DFT results

EV93 run on Bi2Si3O9 (P63/m) finished: calculated width of the largest electronic gap close to E_F = 4.189 eV, calculated highest occupied to lowest unoccupied eigenvalue gap = 4.189 eV
TPSSh run on W2SSeTe2 (P3m1, no. 156), neutral V_S, 24-atom cell (remark: doubtful) finished: calculated width of the largest electronic gap close to E_F = 0.378 eV, calculated highest occupied to lowest unoccupied eigenvalue gap = 0.378 eV